Calculated properties

r2SCAN run on Mg-for-Si substitution at the CSL interface of tetragonal WSi2(110) and TiN(111) (Ti-terminated), one solute atom per 0.71 nm², matched at 4:9 surface cells, rotated by 0.2°, TiN strained by 1.2% and 0.4% (remark: not checked against measurements; an idealized interface, with no sites tried inside the TiN; the conductor would break within itself first) finished: free surface segregation energy, bulk WSi2 substitutional site → WSi2 fracture surface (negative when surface-bound) = -0.90 eV
r2SCAN run on Ti-for-W substitution at the coincidence interface of Si-terminated 3C-SiC(111) on tetragonal WSi2(110), one solute atom per 0.71 nm², matched at 4:9 surface cells, rotated by 0.2°, SiC strained by -1.7% and -2.5% (remark: not checked against measurements; an idealized interface, with no sites tried inside the SiC) finished: free surface segregation energy, bulk WSi2 substitutional site → WSi2 fracture surface (negative when surface-bound) = -0.64 eV